Calculated properties

* hexagonal RhB (101̄0) surface, d_slab = 5.8 Å: PBE work function φ 4.41 eV
* scandium tantalum gallium nitride Sc₃Ta₃Ga₂N₂ (Amm2): rSCAN average DOS within approximately ±0.4 eV of the Fermi level 0.446 states/eV per atom